Within r2SCAN meta-GGA, Y2AuGe2 (space group C2/m) is found to have a density of states at the Fermi energy including spin-orbit interaction of 0.49 per eV per atom.